1. titanium disilicide (No. 70), 0.2 at.% Si-rich, lattice parameters ordered a < b < c: PBEsol + dilute-defect thermodynamics (remark: the same calculation in r2SCAN missed its lab check on diffusion in compounds; a lower path may exist) total effective activation energy along b for diffusion by vacancy pairs (divacancies) at 300 °C, formation plus migration 5.25 eV
2. ruthenium (No. 194), Ru_i, Ru-Ru split interstitial on the Ru site, lowest-energy configuration found: PBEsol + dilute-defect thermodynamics with r2SCAN vibrations (remark: not checked against measurements) log₁₀ of the thermal-equilibrium defect concentration at 400 °C, in defects per lattice site -57.8
3. gaseous PCl2(OiPr), name: dichloro(isopropoxy)phosphine: ωB97X-D3(BJ) center–ligand internuclear distance R(P–Cl) 2.075 Å, r(P-O) 1.585 Å, θ_Cl-P-Cl 98 °, angle subtended at P by Cl and O 102 °
4. reaction SiI* → I* + Si* on Ni/Si-terminated NiSi(010) (axes b < a < c): harmonic transition-state theory on rev-vdW-DF2 (remark: this method missed its lab check on barriers; the saddle is mainly another motion than the bond's breaking) log10 k_fwd (s⁻¹) at 200 °C 9.3, log10 k_fwd (s⁻¹) at 300 °C 9.8, log10 k_fwd (s⁻¹) at 400 °C 10.2, log10 of the site-normalized backward rate constant in s⁻¹ at unit coverages, 300 °C 8.2
5. gaseous AsCl3⁻, doublet, anion of: arsenic trichloride: ωB97X-D3(BJ) shortest centre–ligand As–Cl bond distance 2.190 Å, longest centre–ligand distance r_max(As–Cl) 2.449 Å, minimum Cl-As-Cl angle 92 °, largest ∠Cl–As–Cl 176 °
6. reaction H2O + SiH2(OH)(OSiH3) → SiH2(OH)2 + SiH3(OH) in aqueous solution, un-ionized molecules at 1 M in pure water, without explicit solvation: PBE0-D3(BJ)/SMD//B3LYP-D4 (remark: checked against only a few measurements) change in Gibbs energy on reaction at 25 °C 5.5 kJ/mol
7. tetragonal titanium beryllide, at the r2SCAN equilibrium geometry: LAK average Fermi velocity 6.90 ×10⁵ m/s
8. amorphous SiO2 dried to 1.4 free OH per nm², with strained Si atoms exposed, reaction Ge2H6 → Ge2H5* + H* (with the H going to the surface's O, opening one of the surface's Si-O bonds), lateral cell area 1.45 nm², under 10 Pa of gas: transition-state theory on ωB97M-V//r2SCAN+rVV10 (remark: r2SCAN+rVV10 missed its lab check on sticking probabilities; one patch of a glass that a learned potential made; the slab has a lower form) Arrhenius activation energy Ea with the adsorbed state as initial state, T = 250 °C 1.58 eV, log10[k(250 °C)/s⁻¹] for the adsorbed precursor state reacting -2.4, log10(k_rev/s⁻¹) at 250 °C -7.9, log10 of the reactive sticking probability at 250 °C -13.7